{"compound": "C6H6 adsorbed on the Mo (110) facet", "method": "detailed balance with unit sticking on RPBE//rev-vdW-DF2", "remark": "the same calculation in rev-vdW-DF2 missed its lab check on binding energies", "base-10 logarithm of the desorption rate constant in s⁻¹ at 200 °C": 6.4, "base-10 logarithm of the desorption rate constant in s⁻¹ at 300 °C": 8.2, "base-10 logarithm of the desorption rate constant in s⁻¹ at 400 °C": 9.4}
{"compound": "clean (111) surface of copper", "system": "reaction Hacac → C5H7O2* + H* (by C-H scission; Hacac = acetylacetone (enol)), cell footprint 0.88 nm²", "method": "optB88-vdW//r²SCAN+rVV10", "remark": "not checked against measurements", "ΔE, separated reactants → adsorbed products [eV]": -0.24}
{"compound": "SiHCl2 adsorbed on Ni(111)", "method": "rev-vdW-DF2", "remark": "this method missed its lab check; some starts fell apart, so it may be short-lived", "E_f [HCl(g)/SiH4(g)/H2(g) reference] [eV]": -2.94}
{"compound": "amorphous In-Ga-Zn oxide (In:Ga:Zn = 1:3:6)", "system": "Zn atom (bonded to 4 O; 2.89 Å from the defect) at an O vacancy holding one H (charge -1; as H on metal; the missing O was bonded to 1 Ga and 3 Zn; nearest metals Zn at 1.4 Å, Zn at 1.4 Å, Zn at 1.6 Å, Zn at 3.4 Å and Zn at 3.4 Å)", "method": "HSE06 on r²SCAN geometries", "remark": "such values missed their lab check; a learned potential made the glass; metals trap two of the electrons, and in HSE06 such forms are almost never as stable as charge +1; the sign means little, as η is near 1", "⁶⁷Zn quadrupole coupling constant (C_Q) [MHz]": 36.2}
{"compound": "a-InGaZnO (In:Ga:Zn = 1:4:1)", "system": "Zn atom (neighbours O at 1.86, 1.93 and 2.20 Å; nearest metal Ga at 2.62 Å; 1.65 Å from the defect) with the most spin in its sphere at an O vacancy (charge +1; the missing O was bonded to 1 Ga and 2 Zn; nearest metals Zn at 1.6 Å, Ga at 2.0 Å, Zn at 2.2 Å, Ga at 3.2 Å and In at 3.6 Å)", "method": "LAK on r²SCAN geometries", "remark": "not checked against measurements; a learned potential made the glass; the isotropic part lacks core polarization; this form is never the stable one in HSE06", "isotropic ⁶⁷Zn hyperfine coupling constant [MHz]": 341, "⁶⁷Zn HFC tensor principal value of least magnitude [MHz]": 326, "zinc-67 principal hyperfine parameter A of intermediate magnitude [MHz]": 331, "⁶⁷Zn HFC tensor principal value of greatest magnitude [MHz]": 366}
{"compound": "AB-type thermal ALD of Rh on Rh(211) (A = CpRh(CO)2, B = HCOOH)", "system": "doses: 10 Pa for 2 s then 100 Pa for 10 s, with 5 s purges", "method": "a mean-field microkinetic model on rev-vdW-DF2 (worse than guessing on published processes)", "remark": "this model missed its lab check; every site acts as a step edge in the model; the precursor already loosens a ligand as it lands; the model has no sink for the precursor's carbon, so any that stays limits growth; rests on which adsorbates are assumed to crowd each other; the precursor may go on decomposing, so the real window may end far lower; the film may be impure; near this end, the cycles swing, perhaps falsely, and their mean is taken", "lower bound of the atomic layer deposition temperature window, scanned over 50–400 °C [°C]": 375}
{"compound": "gaseous AlMe3(OH2)", "system": "name: aquatrimethylaluminium", "method": "r²SCAN-D4//ωB97X-D3(BJ)", "remark": "not checked against measurements", "vertical ionization energy [eV]": 8.66, "adiabatic ionisation energy [eV]": 7.81}
{"compound": "the reaction OH* → H* + O* on Si-terminated IrSi(011) (axes b < a < c)", "method": "harmonic transition-state theory on RPBE//rev-vdW-DF2", "lg(k_fwd/s⁻¹) at 200 °C": -1.8, "lg(k_fwd/s⁻¹) at 300 °C": 0.7, "lg(k_fwd/s⁻¹) at 400 °C": 2.5, "log₁₀(k_−1/s⁻¹), reverse step, per site with θ = 1 for each reacting adsorbate, T = 300 °C": 10.9}
{"compound": "bare Ru(0001)", "system": "ordered monolayer of the thiol C11H24S (R-SH → RS* + ½ H2, R = undecyl), 3.97 molecules per nm², 1 per cell", "method": "r²SCAN+rVV10 on rev-vdW-DF2 geometries", "remark": "this kind of calculation missed its lab check; such changes were mostly too negative", "Φ_coated − Φ_uncoated [eV]": -2.17}
{"compound": "a-HfO2/a-InGa3Zn2O8 interface with a nearby oxygen vacancy", "system": "z = 3.0 Å into a-HfO2 (z = 0 at interface 2), bonding neighbors: 3 Hf", "method": "HSE06", "remark": "one site in one model; one charge is only metastable; this method missed its lab check", "Fermi level above the amorphous InGa3Zn2O8 VBM at which charge states +1 and 0 have equal formation energy [eV]": 3.75, "thermodynamic transition level (+1/0), energy below the conduction band minimum of amorphous InGa3Zn2O8 [eV]": -0.89, "Fermi level above the amorphous HfO2 VBM at which charge states +1 and 0 have equal formation energy [eV]": 3.66, "thermodynamic transition level (+1/0), energy below the conduction band minimum of amorphous HfO2 [eV]": 1.89}
{"compound": "AlSb (aluminium antimonide)", "space_group": "F-43m", "system": "(110) antiphase boundary, εxx = εyy = +2%, with x and y in the plane", "method": "LDA on r²SCAN geometries", "remark": "not checked against measurements", "fault energy per unit area [mJ/m²]": 383}
{"compound": "polar o-HfO2 with 18.8% of the cations replaced by Ti", "system": "cell and ions relaxed to zero stress, single Hf26Ti6O64 SQS cell, single-domain state, 1 along the long axis, 3 along P measured from the fluorite phase", "method": "HSE06", "remark": "not checked against measurements", "piezoelectric constant e31 [C m⁻²]": -5.57, "piezoelectric constant e32 [C m⁻²]": -2.86, "piezoelectric constant e15 [C m⁻²]": -1.12, "piezoelectric constant e24 [C m⁻²]": 0.18}
{"compound": "Si (elemental silicon)", "system": "H-vacancy pair (H_i–V_Si), total magnetization (μB): 1 for q = 0, 2 for q = -1", "method": "r2SCAN", "remark": "the spin is unsure; such energies were too low in their lab check", "vertical photoionization energy for electron emission from charge state -1 [eV]": 0.39, "Eem^vert (h⁺ capture, initial q = -1) [eV]": 0.38, "E_opt (vertical), hole photoionization to the valence band from charge 0 [eV]": 0.74}
{"compound": "AlB2-type ZrB2", "space_group": "P6/mmm", "method": "optB88-vdW//rev-vdW-DF2", "remark": "not checked against measurements", "Gibbs free energy of formation at 200 °C (harmonic approximation) [eV atom⁻¹]": -0.992, "Gibbs free energy of formation at 300 °C (harmonic approximation) [eV atom⁻¹]": -0.988, "Gibbs free energy of formation at 400 °C (harmonic approximation) [eV atom⁻¹]": -0.983}
{"compound": "monoclinic HfO2, space group P21/c, with Sc on 6.25% and Ta on 6.25% of cation sites", "system": "fully relaxed, single Hf28Sc2Ta2O64 SQS", "method": "r2SCAN", "εr^S (static, mean)": 18.2, "lowest principal static dielectric constant at constant strain": 14.9, "intermediate principal low-frequency dielectric constant at constant strain, ionic plus electronic": 19.0, "largest principal static dielectric constant at fixed strain": 20.7}
{"compound": "monoclinic zirconium(IV) oxide", "space_group": "P21/c", "system": "Sb replacing Zr (SbZr), chemical potentials referenced to the elemental phases", "method": "rev-vdW-DF2 with HSE06 band edges", "remark": "not checked against measurements", "formation energy ΔEf with the Fermi level at the center of the bandgap [eV]": 7.19, "favoured charge state with the Fermi energy at the middle of the band gap [e]": 1}